Computed values

Within DFT (r2SCAN), a neutral O vacancy (V(O)) in Ba4InSbO8 in Cmmm, #65 is found to have a vacancy-induced change in total magnetic moment of 0.00 μ_B. Within DFT (r2SCAN), a neutral Y vacancy in YAgSi in P-62m is found to have a vacancy-induced change in total magnetic moment of 0.00 μ_B. A neutral Te vacancy (V(Te)) in AcTe in Fm-3m, #225 was studied in r2SCAN+rVV10, where its vacancy-induced change in total magnetic moment equals 0.00 μ_B. A neutral O vacancy in Mn2ScO5 in Cmcm was studied in DFT (r2SCAN), where its vacancy-induced change in total magnetic moment equals 0.33 μ_B. A neutral Sc vacancy (Vac(Sc)) in Sc2V3O8 in C2/m, #12 was studied in DFT (r2SCAN), where its vacancy-induced change in total magnetic moment equals 1 μ_B. Within r2SCAN+rVV10, a neutral Ag vacancy (V(Ag)) in Ag2GaBS4 in I-4, #82 is found to have a vacancy-induced change in total magnetic moment of 0.00 μ_B. Within r2SCAN+U, a neutral O vacancy (V(O)) in Sr2LaFe2O7 in I4/mmm, #139 is found to have a vacancy-induced change in total magnetic moment of 2 μ_B. A neutral N vacancy in Sc4HfN5 in I4/m was studied in DFT (r2SCAN), where its vacancy-induced change in total magnetic moment equals 0.00 μ_B.